Simulation summary

compound	symmetry	theory	result
MnNi2Pd9	P4/mmm	r²SCAN	mean Bader charge on manganese atoms 0.97 e; mean Bader charge on nickel atoms 0.36 e; mean Bader charge on palladium atoms -0.19 e
RaLaBr4	C2/c	r2SCAN+rVV10	mean Bader charge on radium atoms 1.61 e; mean Bader charge on lanthanum atoms 1.47 e; mean Bader charge on bromine atoms -0.77 e
CuZrSnS4	Imma	r²SCAN	mean Bader charge on copper atoms 0.62 e; mean Bader charge on zirconium atoms 2.12 e; mean Bader charge on tin atoms 1.41 e; mean Bader charge on sulfur atoms -1.04 e
Sr2ZnIn	Fm-3m	r²SCAN	mean Bader charge on strontium atoms 1.27 e; mean Bader charge on zinc atoms -0.98 e; mean Bader charge on indium atoms -1.55 e
Ba3Mg2Au4Zn2	P-3m1	r²SCAN	mean Bader charge on barium atoms 1.27 e; mean Bader charge on magnesium atoms 1.41 e; mean Bader charge on gold atoms -1.63 e; mean Bader charge on zinc atoms -0.06 e
La2RhAu	Amm2	r²SCAN	mean Bader charge on lanthanum atoms 1.36 e; mean Bader charge on rhodium atoms -1.30 e; mean Bader charge on gold atoms -1.43 e
Zn4MnSe5	I-4	r2SCAN+rVV10	mean Bader charge on zinc atoms 0.83 e; mean Bader charge on manganese atoms 1.13 e; mean Bader charge on selenium atoms -0.89 e
Ta5B2As	I4/mcm	r²SCAN	mean Bader charge on tantalum atoms 0.88 e; mean Bader charge on boron atoms -1.42 e; mean Bader charge on arsenic atoms -1.58 e
YScMgZn	P4mm	r²SCAN	mean Bader charge on yttrium atoms 1.23 e; mean Bader charge on scandium atoms 1.22 e; mean Bader charge on magnesium atoms -0.46 e; mean Bader charge on zinc atoms -1.99 e
CsAuP	Cmce	r2SCAN+rVV10	mean Bader charge on cesium atoms 0.76 e; mean Bader charge on gold atoms -0.38 e; mean Bader charge on phosphorus atoms -0.38 e
ZrWO4	I41/amd	r2SCAN+U	mean Bader charge on zirconium atoms 2.72 e; mean Bader charge on tungsten atoms 2.52 e; mean Bader charge on oxygen atoms -1.31 e
C10H8F5O4Re	P-1	r2SCAN+rVV10	mean Bader charge on rhenium atoms 2.85 e; mean Bader charge on hydrogen atoms 0.05 e; mean Bader charge on carbon atoms 0.38 e; mean Bader charge on oxygen atoms -0.92 e; mean Bader charge on fluorine atoms -0.67 e